First-principles data

compound & space group & theory & remark & bulk modulus [GPa] \\
\hline
H$_{4}$Pb$_{2}$CuO$_{4}$Br$_{2}$ & P4mm & SevenNet-0 (machine-learned potential) & - & 27 \\
HfMoAs4 & Cm & PET-OMAD-S (machine-learned potential) & - & 123 \\
CdZnO$_{2}$ & P$\bar{4}$m2 & MACE-MPA-0 (machine-learned potential) & - & 109 \\
La4AlFe3O12 & Im-3m & PET-OMat-S (machine-learned potential) & - & 79 \\
Cd$_{4}$ZnS$_{5}$ & Cm & Stillinger-Weber (force field) & - & 63 \\
Zr$_{3}$SnGeC$_{3}$ & R3m & PET-MAD-S 1.6 (machine-learned potential) & - & 95 \\
Bi$_{2}$Sb$_{4}$Se$_{6}$Te$_{3}$ & C2/m & PET-MAD-S 1.6+D3(BJ) (machine-learned potential) & - & 36 \\
Mg$_{2}$Zn$_{2}$SiGeO$_{8}$ & Imm2 & DFT (PBE) & - & 169 \\
WIrO4 & Cmmm & PET-OMat-S (machine-learned potential) & doubtful: it relaxed to a cell whose proportions differ from the given one's by over 8% & 244 \\
Ag$_{3}$Cr$_{3}$Se$_{2}$STe$_{3}$ & Cm & PET-OMat-S (machine-learned potential) & - & 55 \\
Al$_{2}$Ga$_{2}$Sb$_{3}$Bi & Pmm2 & DFT (PBEsol) & - & 49 \\
zinc germanium nitride & R3m & SevenNet-l3i5 (machine-learned potential) & - & 157 \\
Mn$_{2}$Fe$_{3}$Co$_{3}$ & R$\bar{3}$m & MEAM (force field) & - & 195 \\
Al$_{3}$PN$_{2}$ & Cmc2$_{1}$ & DFT (PBE) & - & 145 \\
MgZn$_{3}$F$_{8}$ & Immm & DFT (PBEsol) & - & 107 \\
Al$_{3}$Cu & Pm$\bar{3}$m & DFT (PBEsol) & - & 101 \\